Pb3S2Se(010) surface (#15), d_slab = 6.3 Å by PET-MAD-S 1.6 (machine-learned potential) -> E_surf 0.62 J/m^2
Al3Zn(110) surface (#123), d_slab = 10.0 Å by rMS-RPBEl (remark: doubtful: it includes the strain energy of another functional's geometry) -> E_surf 0.94 J/m^2
CV3(010) surface (#62), d_slab = 13.1 Å by SevenNet-l3i5 (machine-learned potential) -> E_surf 3.07 J/m^2
Sc2Ag3 (I4/mmm), (110) surface, 4.9 Å film by DFT-PBEsol -> E_surf 1.23 J/m^2
NiSiTa(11-20) surface (#166), d_slab = 3.9 Å by DFT (r2SCAN) -> E_surf 2.11 J/m^2
BaPtNiAl5 (Imm2), (100) surface, 4.1 Å film by mBEEF (remark: doubtful: it includes the strain energy of another functional's geometry) -> E_surf 1.18 J/m^2
Rh2Sn2Sr(101) surface (#139), d_slab = 8.2 Å by MS-PBEl (remark: doubtful: it includes the strain energy of another functional's geometry) -> E_surf 1.13 J/m^2
FrH2Na(100) surface (#129), d_slab = 13.5 Å by hybrid DFT (HSE06) -> E_surf 0.21 J/m^2
Cs2NiRh2S4(110) surface (#69), d_slab = 7.6 Å by DFT (LDA) (remark: doubtful: it includes the strain energy of another functional's geometry) -> E_surf 1.02 J/m^2
Al2BaPt2(100) surface (#139), d_slab = 8.5 Å by DFT (r2SCAN) -> E_surf 1.06 J/m^2
Ni2Pd5(100) surface (#139), d_slab = 5.4 Å by DFT (r2SCAN) (remark: doubtful: it includes the strain energy of another functional's geometry) -> E_surf 1.85 J/m^2
HfFeRhAl (F-43m), (110) surface, 4.3 Å film by SevenNet-l3i5 (machine-learned potential) -> E_surf 1.90 J/m^2
B4InSb5(100) surface (#44), d_slab = 5.6 Å by SevenNet-l3i5 (machine-learned potential) -> E_surf 0.38 J/m^2
BeOsSi(110) surface (#107), d_slab = 10.5 Å by DFT-PBEsol -> E_surf 2.45 J/m^2
Cu3Pt3Ti2(10-10) surface (#155), d_slab = 10.1 Å by PET-OMat-S (machine-learned potential) -> E_surf 1.77 J/m^2
Ag8Al3 (C2/m), (001) surface, 10.1 Å film by MS1 -> E_surf 1.19 J/m^2